Computed values

When the HfMn₂P₂(100) surface (I4/mmm) (t_film = 5.7 Å) is calculated with r²SCAN, the vacuum work function is 4.35 eV. We ran HSEsol on the Co₂ZnAl₃(110) surface (P4/mmm) (t_film = 8.1 Å) (remark: doubtful: it includes the strain energy of another functional's geometry) and found that its surface formation energy is 1.56 J/m2. When neutral Rh on the Mo site (Rh_Mo) (site 2 of 3) in Nb₆Mo₅Rh (C2/m) (24 atoms/cell) is calculated with PBEsol (remark: doubtful: the average over energy may be far from the value at the Fermi level itself, and can even change the other way), the density of states N(E) averaged over approximately E_F ± 0.4 eV is 0.607 states/eV per atom. When Ta-site Ni (Ni_Ta) (6-fold site) in epsilon-TaN (P-62m) (1 in every 18 substituted) is calculated with HSE06, the density of states N(E) averaged over approximately E_F ± 0.4 eV is 0.120 states/eV per atom, the electron spin polarization in an energy window around E_F is 12.64 %, the total spin moment per cell is 1.032 μB and the largest atomic spin magnetic moment is 1.229 μB. When the Y₃PTe₂(10-10) surface (P-3m1) (t_film = 7.1 Å) is calculated with HSE06 (remark: doubtful: it includes the strain energy of another functional's geometry), the surface formation energy is 1.06 J/m2. When VFePt2 (Pmmn) is calculated with SevenNet-l3i5 (machine-learned potential), the frequency of the lowest Γ-point optical mode (negative values denote imaginary frequencies) is 61.98 cm⁻¹. We ran LDA on Y substituting for In in Bi2Te3-type In2Te3 (R-3m) (1 in 14) (remark: doubtful: the cells may differ in a second way, such as a distortion that only some of them made, so their differences needn't come from the stated change) and found that its density of states N(E) averaged over approximately E_F ± 0.4 eV is 0.274 states/eV per atom. When La₂ZnCd₂Ga₂ (Cm) is calculated with SevenNet-0 (machine-learned potential), the V/N is 23.9 Å3/atom. We ran PBEsol on the layered perovskite Sr₂RuO₄(100) surface (t_film = 9.6 Å) and found that its vacuum work function is 3.20 eV. We ran PBEsol on RbCdInI₄Br₂ (C2) and found that its v_t (polycrystal) is 0.957 km s⁻¹ and its Debye temperature from elastic constants is 92.68 K. When La₄Cu₈Ge₂Sb₅P (I-42m) is calculated with HSE06, the enthalpy of formation is -0.69 eV atom⁻¹. When the In₃P₂As(10-10) surface (P6₃mc) (t_film = 3.6 Å) is calculated with mBEEF, the E_vac − E_VBM is 5.52 eV. When U₂SiGeO₇N (P1) (two widely spaced dopants) is calculated with MACE-MPA-0 (machine-learned potential), the pair interaction energy (negative = attractive) is 0.200 eV. When a neutral vacancy on the Ti sublattice (V_Ti) in ZrTi₂AgN (P4/mmm) (supercell size: 30 atoms, reference: pure elements) is calculated with r2SCAN+D3(BJ)-ATM, the formation energy is 2.21 eV. When a (110) film of VNi5 (about 9 Å thick ({311} on the underlying cubic axes), with Pd for the outermost Ni) is calculated with PBEsol, the density of states N(E) averaged over approximately E_F ± 0.2 eV is 0.885 states/eV per atom. When a two-dimensional crystal of VSnSe₄ (C2/m) (1 monolayer) is calculated with EV93, the vacuum work function is 5.12 eV. When a neutral vacancy on the Pd sublattice (V_Pd) (next to 8 Pd and 4 Te) in TaPd₆Te (P4/mmm) (supercell size: 32 atoms, reference: pure elements) is calculated with HSE06 (remark: doubtful: it includes the strain energy of another functional's geometry), the formation energy is 0.80 eV. We ran r2SCAN+rVV10 on the (110) surface of ScRhCoIn (F-43m) (11.0 Å film) (remark: doubtful) and found that its density of states N(E) averaged over approximately E_F ± 0.2 eV is 0.604 states/eV per atom. When Zr₂CoS₄ (Cm) is calculated with HSE06, the density of states N(E) averaged over approximately E_F ± 0.2 eV is 0.151 states/eV per atom, the electron spin polarization in an energy window around E_F is -66.70 % and the largest atomic spin magnetic moment is 1.546 μB. We ran HSE06 on neutral Zr on the Sn site (Zr_Sn) in Zr₅GaSn₂ (C2/c) (supercell size: 32 atoms, reference: pure elements) (remark: doubtful: it includes the strain energy of another functional's geometry) and found that its formation energy is 2.47 eV. When LaYSi₂O₇ (C2) is calculated with r²SCAN, the enthalpy of formation is -3.52 eV atom⁻¹. We ran AM05 on LaCoC₂ (Cc) (remark: doubtful: it includes the strain energy of another functional's geometry) and found that its enthalpy of formation is -0.28 eV atom⁻¹. We ran PBEsol on the wurtzite CdO(11-20) surface (t_film = 9.1 Å) and found that its E_vac − E_VBM is 5.93 eV. When neutral Cu on the Se site (Cu_Se) in CuMn₂InSe₄ (I-42m) (supercell size: 32 atoms, reference: pure elements) is calculated with PBEsol, the formation energy is 3.05 eV.